Computed values

1. NaAsSe3 (space group C2/m, no. 12): PBEsol bulk modulus B 23 GPa
2. HfTiTaN3 (space group I4mm, no. 107): MACE-MPA-0 (machine-learned potential) bulk modulus B 291 GPa
3. Tl3Ga3S3Te2Se (space group P31m): rVV10 bulk modulus B 27 GPa
4. ordered Sr0.5Ca0.5YAu2Zn2 (space group C2/m, no. 12): r²SCAN bulk modulus B 67 GPa
5. K2AcSbS4 (space group P2/m, no. 10): PET-OMat-S (machine-learned potential) bulk modulus B 36 GPa
6. SnTiGe2Te2 (space group P4mm): HSE06 bulk modulus B 71 GPa
7. In3Al2P2Sb3 (space group R3m): LDA bulk modulus B 58 GPa
8. SrMgNI (space group P-6m2, no. 187): PET-OMat-S (machine-learned potential) bulk modulus B 49 GPa
9. SrPdGa3 (space group I4mm, no. 107): PBEsol bulk modulus B 72 GPa
10. NbMoSSe3 (space group P3m1, no. 156): rVV10 bulk modulus B 50 GPa
11. ordered CaMgAu2Al0.5Ga0.5 (space group C222, no. 21): PBEsol bulk modulus B 73 GPa
12. delafossite AgAlO2 (space group R-3m, no. 166), under 6 GPa pressure: PBEsol bulk modulus B 198 GPa
13. Ti2GaB6 (space group R-3m, no. 166): HSE06 bulk modulus B 236 GPa
14. CaMg2La (space group Fm-3m): PET-OMAD-S (machine-learned potential) bulk modulus B 30 GPa
15. Bi3SbGe2O10 (space group P1, no. 1): MACE-MPA-0 (machine-learned potential) bulk modulus B 48 GPa
16. ordered Zr0.75Ti0.25Si (space group Pm, no. 6): PBEsol bulk modulus B 152 GPa
17. NiPt3Al8 (space group Pm-3m, no. 221): MACE-MPA-0 (machine-learned potential) bulk modulus B 114 GPa
18. HfNbP (space group P-62m, no. 189): PBEsol bulk modulus B 192 GPa
19. ordered Sc0.6In0.4N (space group Immm, no. 71): PET-OMAD-S (machine-learned potential) bulk modulus B 189 GPa
20. Fe3PtMn2 (space group Cmmm, no. 65): PBEsol (remark: doubtful) bulk modulus B 179 GPa
21. In6SbPTe4 (space group C2/m, no. 12): SevenNet-l3i5 (machine-learned potential) bulk modulus B 43 GPa
22. Ta4Pd3Pt3 (space group Cmmm): MACE-MPA-0 (machine-learned potential) bulk modulus B 212 GPa
23. ordered In0.2Al0.8P0.6As0.4 (space group Imm2, no. 44): LDA bulk modulus B 79 GPa
24. CsRhSe2 (space group P-3m1): PET-OMat-S (machine-learned potential) bulk modulus B 50 GPa